First-principles data

Within HSE06 + spin-orbit coupling, holes in Sr3In4Pb in Cmcm is found to have a S at carrier concentration 1e+18 cm⁻³ and T = 300 K of 3 uV/K and a S at carrier concentration 1e+19 cm⁻³ and T = 300 K of 3 uV/K.
Within r²SCAN + spin-orbit coupling, holes in CuIn3Sb2Te2 in P-4m2 (remark: The undoped crystal's own electrons and holes change the coefficient by 10 μV/K or more up to 10¹⁹ per cm³ at 300 K, up to 10¹⁹ at 600 K and up to 10²⁰ at 900 K, and the second set's often at heavier doping and lower temperature too. Those values, of which some even have their sign reversed, hang on the gap, and on giving electrons and holes the same relaxation time. r2SCAN usually makes a gap too narrow) is found to have a S at carrier concentration 1e+18 cm⁻³ and T = 300 K of 9 uV/K.
Holes in TlF3 in Pnma was studied in HSE06 + spin-orbit coupling (remark: The holes are so heavy that they may hop rather than move in bands, which the calculation assumes), where its S at carrier concentration 1e+18 cm⁻³ and T = 300 K equals 863 uV/K, its S at carrier concentration 1e+19 cm⁻³ and T = 300 K equals 665 uV/K, its S at carrier concentration 1e+20 cm⁻³ and T = 300 K equals 466 uV/K and its S at carrier concentration 1e+21 cm⁻³ and T = 300 K equals 269 uV/K.
Electron carriers in In$_{2}$SrSe$_{2}$S$_{2}$ in Cccm was studied in r²SCAN + spin-orbit coupling, where its S at carrier concentration 1e+21 cm⁻³ and T = 300 K equals -31 uV/K.
Mobile holes (h⁺) in Ir$_{4}$Si$_{5}$ in P2$_{1}$/m was studied in r²SCAN + spin-orbit coupling (remark: The undoped crystal's own electrons and holes change the coefficient by 10 μV/K or more up to 10²¹ per cm³ at 300 K, up to 10²¹ at 600 K and up to 10²¹ at 900 K, and the second set's often at heavier doping and lower temperature too. Those values, of which some even have their sign reversed, hang on the overlap, and on giving electrons and holes the same relaxation time. HSE06 gives these bands no gap), where its S at carrier concentration 1e+21 cm⁻³ and T = 300 K equals -2 uV/K.
Holes in Zn2InGaO5 in P63/mmc was studied in HSE06 + spin-orbit coupling, where its S at carrier concentration 1e+18 cm⁻³ and T = 300 K equals 713 uV/K, its S at carrier concentration 1e+19 cm⁻³ and T = 300 K equals 515 uV/K, its S at carrier concentration 1e+20 cm⁻³ and T = 300 K equals 322 uV/K and its S at carrier concentration 1e+21 cm⁻³ and T = 300 K equals 158 uV/K.
Within r²SCAN + spin-orbit coupling, mobile holes (h⁺) in Al$_{2}$BaSi$_{2}$ in Cmcm (remark: The undoped crystal's own electrons and holes change the coefficient by 10 μV/K or more up to 10²¹ per cm³ at 300 K, up to 10²¹ at 600 K and up to 10²¹ at 900 K, and the second set's often at heavier doping and lower temperature too. Those values, of which some even have their sign reversed, hang on the overlap, and on giving electrons and holes the same relaxation time. r2SCAN can close a real gap) is found to have a S at carrier concentration 1e+18 cm⁻³ and T = 300 K of -6 uV/K, a S at carrier concentration 1e+19 cm⁻³ and T = 300 K of -6 uV/K and a S at carrier concentration 1e+21 cm⁻³ and T = 300 K of 5 uV/K.
Within r²SCAN + spin-orbit coupling, mobile holes (h⁺) in GeAs$_{4}$Te$_{7}$ in P$\bar{3}$m1 (remark: The undoped crystal's own electrons and holes change the coefficient by 10 μV/K or more up to 10¹⁸ per cm³ at 300 K, up to 10¹⁹ at 600 K and up to 10²⁰ at 900 K, and the second set's often at heavier doping and lower temperature too. Those values, of which some even have their sign reversed, hang on the gap, and on giving electrons and holes the same relaxation time. r2SCAN usually makes a gap too narrow) is found to have a S at carrier concentration 1e+20 cm⁻³ and T = 300 K of 115 uV/K and a S at carrier concentration 1e+21 cm⁻³ and T = 300 K of -4 uV/K.